compound & space group & case & functional & result \\
\hline
AuZnAl & F-43m & - & PBE & density of states N(E) averaged over approximately E_F ± 0.2 eV 0.348 states/eV per atom; average band velocity magnitude at E_F 11.78 10⁵ m/s; shear modulus (VRH average) 15.02 GPa; VRH Young's modulus 42.72 GPa; elastic stiffness constant C11 104.8 GPa; elastic stiffness constant C12 85.20 GPa \\
hexagonal close-packed Zr & - & +3.38% shear, axes [0001] and [1-100] & WC & density of states N(E) averaged over approximately E_F ± 0.2 eV 1.043 states/eV per atom; average band velocity magnitude at E_F 3.157 10⁵ m/s \\
MnCoNiAl & P4mm, tetragonal & +0.75% shear, axes [110] and [001] & RPBE & density of states N(E) averaged over approximately E_F ± 0.2 eV 0.458 states/eV per atom; DOS spin polarization near E_F 28.34 %; largest single-site spin moment (m_max) 3.094 μB \\
TaWS4 & P-6m2, hexagonal & - & PBE+D3(BJ) & density of states N(E) averaged over approximately E_F ± 0.2 eV 0.387 states/eV per atom \\